Computed values

GaBa4Ge7 [P-6m2, hexagonal]
functional: WC
E_f: -0.53 eV atom⁻¹

HfZr5S2Se10 [P1]
functional: r²SCAN+D3(BJ)
E_f: -1.63 eV atom⁻¹

Pt7Ag6 [R-3m]
functional: hybrid DFT (HSE06)
remark: doubtful: it includes the strain energy of another functional's geometry
E_f: -0.03 eV atom⁻¹

TaHfSi [P4/nmm, tetragonal]
functional: r²SCAN+SOC
E_f: -0.70 eV atom⁻¹